{"formula": "VMoGe4", "sg": "Cmmm", "xc": "PBEsol", "formation energy from the elements [eV atom⁻¹]": -0.23}
{"formula": "Cd2Al4Ca3", "sg": "P-62m", "xc": "PBEsol", "formation energy from the elements [eV atom⁻¹]": -0.27}
{"formula": "Bi2SeS", "sg": "R3m", "xc": "r2SCAN", "formation energy from the elements [eV atom⁻¹]": -0.13}
{"formula": "K4SSe", "sg": "P4/mmm", "xc": "PBEsol", "G_Hill [GPa]": 9.37, "Young's modulus (Voigt–Reuss–Hill average) [GPa]": 24.09, "C11 [GPa]": 30.71, "C12 [GPa]": 13.82, "C13 [GPa]": 11.40}
{"formula": "CuAgMg", "sg": "P4/nmm", "xc": "PET-MAD-S 1.6 (machine-learned potential)", "bulk modulus B [GPa]": 73}
{"formula": "ZnZr2N", "sg": "C2/m", "xc": "optPBE-vdW", "average DOS within approximately ±0.4 eV of the Fermi level [states/eV per atom]": 0.510}
{"formula": "WAlScO6", "sg": "P312", "xc": "PET-OMAD-S+D3(BJ) (machine-learned potential)", "bulk modulus B [GPa]": 184}
{"formula": "η-Ti3N2", "xc": "HSE06", "formation energy from the elements [eV atom⁻¹]": -1.62}
{"formula": "Ga4Ca2Sr", "sg": "Immm", "xc": "HSE06", "average DOS within approximately ±0.2 eV of the Fermi level [states/eV per atom]": 0.434}
{"formula": "AlNaCs2Br3F3", "sg": "Fmm2", "xc": "r2SCAN", "remark": "doubtful", "hole effective mass m_h* harmonically averaged over directions [m_0]": 1.070}
{"formula": "NiPt2Ru3", "sg": "P4/mmm", "case": "biaxially strained by +1.5% in the (100) plane", "xc": "r2SCAN", "lowest optical phonon frequency at Γ (imaginary shown as negative) [1/cm]": 82.57}
{"formula": "PtZrSe2Te2", "sg": "P3m1", "xc": "LAK", "remark": "doubtful: it includes the strain energy of another functional's geometry", "formation energy from the elements [eV atom⁻¹]": -0.79}
{"formula": "Nb2MoO8", "sg": "P1", "case": "+2.4% biaxial strain in the (001) plane, other dimensions held", "xc": "PBEsol", "remark": "without LO-TO splitting", "highest optical phonon frequency at Γ [1/cm]": 909}
{"formula": "monoclinic tungsten trioxide", "sg": "P2_1/c", "xc": "HSE12s", "computed minimum direct band gap [eV]": 2.824, "experimental value": "smallest direct gap = 3.5 eV (direct optical gap, photoelectrochemical)"}
{"formula": "Ag4BaSb2", "sg": "R-3m", "xc": "HSE06", "C33 [GPa]": 80.77, "C44 [GPa]": 10.31, "Hill-averaged Poisson ratio": 0.350, "polycrystalline longitudinal sound velocity [km/s]": 3.123, "isotropic aggregate V_S [km/s]": 1.501, "θ_D^el [K]": 171.8}
{"formula": "VNb2Ti", "sg": "F-43m", "xc": "PBEsol+DMFT", "computed bandgap energy [eV]": 0.00}
{"formula": "RbSi", "sg": "P3m1", "xc": "r²SCAN+D3(BJ)", "average DOS within approximately ±0.2 eV of the Fermi level [states/eV per atom]": 0.317, "avg. Fermi velocity v_F [10⁵ m/s]": 3.651}
{"formula": "ScSbSe3", "sg": "P2_1/m", "xc": "r²SCAN0", "computed bandgap energy [eV]": 1.73}
{"formula": "NbAlCa2O6", "sg": "I4/m", "case": "at the lattice parameters of Sr2AlNbO6", "xc": "HSE06", "computed minimum direct band gap [eV]": 4.810}
{"formula": "WSc6O12", "sg": "R-3", "xc": "r²SCAN+D3(BJ)-ATM", "remark": "doubtful: it includes the strain energy of another functional's geometry", "formation energy from the elements [eV atom⁻¹]": -3.61, "experimental value": "formation enthalpy = -6577.2 kJ/mol, or -3.5878 eV/atom"}
{"formula": "magnesium selenide", "sg": "P4_2/mnm", "xc": "HSE06+BSE", "real part of the complex refractive index at 589 nm with excitonic effects": 2.340, "experimental value": "MgSe (phase not stated): refractive index = 2.44 (at 589 nm)"}
{"formula": "Pb4O2F2IBr", "sg": "Cmm2", "xc": "HSEsol", "electron band mass [m_0]": 0.31}
{"formula": "Ni2RuW", "sg": "I4/mmm", "xc": "WC", "average DOS within approximately ±0.2 eV of the Fermi level [states/eV per atom]": 1.104, "avg. Fermi velocity v_F [10⁵ m/s]": 2.441}
{"formula": "Hg2MgTeSSe", "sg": "P2_1", "xc": "PBEsol", "isotropic aggregate V_S [km/s]": 1.473, "θ_D^el [K]": 161.9}
{"formula": "GaNi2Si", "sg": "P6_3/mmc", "xc": "MACE-MPA-0 (machine-learned potential)", "C44 [GPa]": 5.22, "Hill-averaged Poisson ratio": 0.404}
{"formula": "Ta2Nb2CN", "sg": "P3m1", "case": "+1% biaxial strain in the (0001) plane", "xc": "PET-MAD-S 1.6 (machine-learned potential)", "remark": "without LO-TO splitting", "highest optical phonon frequency at Γ [1/cm]": 599}
{"formula": "In4BSb5", "sg": "R3m", "xc": "TASK", "average DOS within approximately ±0.2 eV of the Fermi level [states/eV per atom]": 0.062}
{"formula": "Cu4CdSrO6", "sg": "Pmm2", "xc": "r2SCAN", "lowest optical phonon frequency at Γ (imaginary shown as negative) [1/cm]": 54.07}
{"formula": "HgCd2MgSe4", "sg": "P3m1", "xc": "r2SCAN", "computed bandgap energy [eV]": 0.71}
{"formula": "Mg4AsSe2Cl", "sg": "I4/mmm", "xc": "PBE0", "bulk modulus B [GPa]": 54}
{"formula": "Zn2Hg2CdSe5", "sg": "I-4m2", "case": "biaxially strained by -2% in the (001) plane", "xc": "CAM-B3LYP", "computed minimum direct band gap [eV]": 3.217, "strain energy E_s [meV/atom]": 4.327, "⟨σ_∥⟩ (tension positive) [GPa]": -1.313}
{"formula": "TaTiBa2O6", "sg": "Fm-3m", "xc": "mBEEF", "formation energy from the elements [eV atom⁻¹]": -3.28}